Computed values

Q: What does harmonic transition-state theory on r²SCAN+rVV10//rev-vdW-DF2 give for Al(CH$_{3}$CH(CH$_{2}$)CH$_{3}$)3Cl* + TaCl$_{4}$* → Al(CH$_{3}$CH(CH$_{2}$)CH$_{3}$)2Cl* + Ta(CH$_{3}$CH(CH$_{2}$)CH$_{3}$)Cl$_{4}$* on the Al-terminated Al$_{3}$Ta(110) surface (remark: the same calculation in rev-vdW-DF2 missed its lab check on barriers; a pose with a barely broken bond is lower; the surface itself rearranges)?
A: The log10 of the backward rate constant in s⁻¹ (300 °C, per site at unit coverages) is -5.1.

Q: What does HSE06-D3(BJ)//r²SCAN+rVV10 give for the reaction Al* + 3 F* + HI(g) → Al vacancy + AlF2I(g) + HF(g) at a top Al atom (originally bonded to 3 O and 3 F) on fluorinated alpha-Al$_{2}$O$_{3}$(0001), 15.3 F/nm² (1.37 nm² cell) (remark: r2SCAN+rVV10 missed its lab check on which materials etch)?
A: The overall reaction energy per atom removed is 4.82 eV.

Task: estimate the r²SCAN result for C at O's lattice site in an m-ZrO$_{2}$(010) stack between TiN(001) electrodes (3.1 Å from the electrode's outer plane at interface 1, in the monoclinic ZrO2, at a site bonded to 1 Ti + 2 Zr, 9.2×10¹³ per cm²) (remark: one site in one model; the defect moves or rebonds away from this site).
Answer: number of Bader electrons that the electrode gains from the defect -0.59, length of the C atom's shortest bond, to Zr 2.03 Å and Bader charge of the C atom -1.81 e

Task: estimate the r²SCAN+rVV10 result for the band of the antisymmetric deformation of CH3 bonded to Ru and Si (mixed with the antisymmetric deformation of CH3 bonded to Si; the higher in wavenumber of 2 such; 2 modes per cell) at the reacting site before the step Cl* + SiMe3* → SiMe3Cl (earlier: SiMe3Cl dissociates at its bond to Cl) on Ru(0001) (clean) (1.0 nm² cell).
Answer: share of the named motion in the band 72 %

Q: What does rev-vdW-DF2 on r²SCAN+rVV10 geometries give for the reaction Si-CH3 + NH3 → Si-NH2 + CH4 of one molecule with one Si-CH3 bond in amorphous SiC:H with a hydrogen content of 42 at.% (simulation cell Si$_{40}$C$_{44}$H$_{60}$) (at one 1.87 Å bond picked for a low transition state, with the attacked Si bonded to 1 H and 3 C, and the leaving C to 3 H and 1 Si at angles of 107°, 112° and 114° to the bond) (remark: barely checked against measurements; the glass is a bond-switching model; probably about 0.2 eV too low, to judge by coupled cluster on molecules)?
A: The transition-state energy (relative to the free gas and the empty glass) is 1.76 eV and the activation barrier (from the molecule's lowest state beside the bond) is 1.75 eV.

Task: estimate the PBE0-D3(BJ)/SMD//B3LYP-D4 result for the aqueous cleavage of the Si-B bond of SiH2(OH)-BH3⁻ (a cluster model of boron-doped silicon) by OH⁻ (3 further explicit waters, etchant at 1 mol/L, direct path with no adduct) (remark: this method missed its lab check; the change with temperature is unreliable; continuum solvation is poor at so high a charge).
Answer: log10 of the Eyring rate per bond in s⁻¹ (80 °C, 1 mol/L of etchant) -11.0

Task: estimate the r²SCAN+rVV10 result for a free-standing HfO$_{2}$ slab (parent phase: polar orthorhombic Pca21, orientation: (011), cation layers: 8) (polar axis c, with 1 × (OH⁻ added on the positive face and H⁺ added on the negative face) per 37 Å² cell) (remark: not checked against measurements).
Answer: mean cation Bader charge in cation layer 7 (counted from the polarization's positive face) 2.67 e and mean cation Bader charge in cation layer 8 (counted from the polarization's positive face) 2.61 e

Q: What does r²SCAN-D4/SMD//B3LYP-D4 give for HF-facilitated water attack on cluster-modeled SiO$_{2}$ (Si(OSiH$_{3}$)F$_{2}$-OSiH$_{3}$) with Si-O bond rupture in an aqueous medium (3 further explicit waters, etchant at 1 mol/L, associative path) (remark: this method missed its lab check)?
A: The Gibbs energy barrier at 25 °C (largest rise from the reactants or any minimum reached first) is 53.0 kJ/mol and the log10 of the Eyring rate per bond in s⁻¹ (25 °C, 1 mol/L of etchant) is 3.5.

Task: estimate the r²SCAN result for an O atom (bonded to 2 In and 2 Zn at 1.91 to 2.22 Å) in amorphous 2:1:2 indium-gallium-zinc oxide (defect-free, quenched sample 3) (remark: such values missed their lab check; a learned potential made the glass).
Answer: quadrupole coupling C_Q of ¹⁷O 2.37 MHz and field-gradient asymmetry η 0.52

Q: What does r²SCAN+rVV10 give for the reaction [S]* + Ta(NtBu)(NMe2)3 → NMe2* + [S]Ta(NtBu)(NMe2)2 (Ta(NtBu)(NMe2)3 = (tert-butylimido)tris(dimethylamido)tantalum) at a full inhibitor layer of butanethiol (bound by BuSH → C4H9* + S* + ½ H2; 2.7 per nm²), less one molecule per cell, on bare W(110) slab (1.48 nm² cell)?
A: The reacting Ta-S distance at the transition state is 3.78 Å, the reacting Ta-N distance at the transition state is 2.12 Å and the reacting N-W distance at the transition state is 2.92 Å.

Q: What does rev-vdW-DF2 give for an ordered monolayer of the thiol C12H23F3S (R-SH → RS* + ½ H2, R = 12,12,12-trifluorododecyl) on bare Cu(111) (4.55 molecules per nm², 1 per cell) (remark: this kind of calculation missed its lab check; without the metal adatoms that real thiolates bind; such tilts were far too large)?
A: The tilt of the tails from the surface normal is 38 degrees.

Task: estimate the DD-PBE0 on r²SCAN geometries result for an extra Mo atom in amorphous HfSiO4 (mean over cells' lowest sites) (remark: not checked against measurements; a learned potential made the glass; charge or spin leaves the guest in some cells).
Answer: transition level above valence band (+1/0) 5.40 eV